FeNi5P (No. 123), neutral P(Ni) (11-fold site), relative to the pure elements, supercell of 28 atoms by MACE-MPA-0 (machine-learned potential) -> E_f 0.39 eV
CrAg3Se4 (P-43m) by r²SCAN -> length of lattice vector a 6.208 Å
scheelite-type CaMoO4, Hf(Ca), substituted fraction x = 1/4 by HSE06 (remark: doubtful: the result may have an error that comes from the set-up or the analysis) -> largest atomic spin magnetic moment 0.505 μB
LaPt2PdSi2 (No. 12), Ir(Pt), substituted fraction x = 1/8 by PBEsol -> N(E) within ~0.4 eV of EF 0.413 states/eV per atom